With r²SCAN+U, we obtain for O5 Ra1 V2 (space group Pmmn) an unsigned on-site spin magnetic moment (V, w/ SOC) of 0.71 μB.
Calculations on VMnIr2 (space group P4/mmm) with DFT (r2SCAN) yield an unsigned on-site spin magnetic moment (V, w/ SOC) of 1.09 μB, an unsigned on-site spin magnetic moment (Mn, w/ SOC) of 3.15 μB and a total spin magnetic moment with spin-orbit coupling of 1.89 μB per formula unit.
With r²SCAN+U, we obtain for Bi3 Mn1 O6 (space group Cmc21) an unsigned on-site spin magnetic moment (Mn, w/ SOC) of 3.28 μB and a total spin magnetic moment with spin-orbit coupling of 3.99 μB per formula unit.
With r²SCAN+U+rVV10, we obtain for TlCrTiCl6 (space group C2/c) an unsigned on-site spin magnetic moment (Cr, w/ SOC) of 3.44 μB, an unsigned on-site spin magnetic moment (Ti, w/ SOC) of 0.84 μB and a total spin magnetic moment with spin-orbit coupling of 5.00 μB per formula unit.